rhombohedral Zn₂Cd₃Se₄Te (#160), neutral Zn monovacancy (next to 3 Se and 1 Te), 40-atom cell, μi = μi(pure element) | PET-OMat-S (machine-learned potential) | formation energy: 2.04 eV
hexagonal Cu₄Hf₃Si₂ (#189), neutral antisite Hf on the Cu sublattice (12-fold site), 27-atom cell, μi = μi(pure element) | r2SCAN+SOC (remark: doubtful: it includes the strain energy of another functional's geometry) | formation energy: 1.43 eV
Pt3TeS5, neutral Pt vacancy (next to 5 S and 1 Te) in a sheet, 27-atom cell, from the pure elements | r²SCAN | formation energy: 2.55 eV
tetragonal GaCoMo (#107), neutral Ga monovacancy, 27-atom cell, μi = μi(pure element) | r²SCAN (remark: doubtful) | formation energy: 2.29 eV
orthorhombic In₈N₃As₅ (#25), neutral antisite In on the As sublattice (site 2 of 3), 32-atom cell, μi = μi(pure element) | PBEsol | formation energy: 1.62 eV
Co8Pt (I4/mmm), neutral Co vacancy (next to 11 Co and 1 Pt), 27-atom cell, Pt-rich | HSE06 (remark: doubtful: it includes the strain energy of another functional's geometry) | formation energy: 0.67 eV
trigonal PtAgRbF₆ (#149), neutral interstitial Li atom, 27-atom cell, μi = μi(pure element) | mBEEF (remark: doubtful: it includes the strain energy of another functional's geometry) | formation energy: -2.11 eV
triclinic Na₂SVO₄F₃ (#2), neutral O monovacancy (site 4 of 4), 44-atom cell, μi = μi(pure element) | PBEsol | formation energy: 2.73 eV